Simulation summary

We ran HSE06 on an adatom of Te on free-standing monolayer 2H-MoS2 (remark: not checked against measurements) and found that its binding energy of the free neutral atom to the sheet (positive if bound) is 0.68 eV. We ran r²SCAN+rVV10 on B adatom on a freestanding 2H-WSe2 monolayer (remark: the same atoms are lower as another defect; not checked against measurements) and found that its binding energy of the free neutral atom to the sheet (positive if bound) is 2.13 eV. When interstitial carbon within the layer of free-standing single-layer 2H-MoTe2 is calculated with HSE06 (remark: not checked against measurements), the binding energy of the free neutral atom to the sheet (positive if bound) is 4.92 eV. When interstitial Fe inside the layer in free-standing monolayer 2H-WS2 is calculated with r²SCAN+rVV10 (remark: the same atoms are lower as another defect; not checked against measurements), the binding energy of the free neutral atom to the sheet (positive if bound) is -1.10 eV.